Formula; Space group; System; Method; Density of states within about 0.2 eV of the Fermi level [states/eV per atom]
V3PtN; C2/m; -; HSE03; 0.620
ZrV2B2; I4/mmm; -; HSE06; 0.317
AgPdSc; Cmcm; -; vdW-DF-cx; 0.484
TiTa6Nb2; P-3m1; (0001) surface, 17.0 Å film; PBEsol; 1.503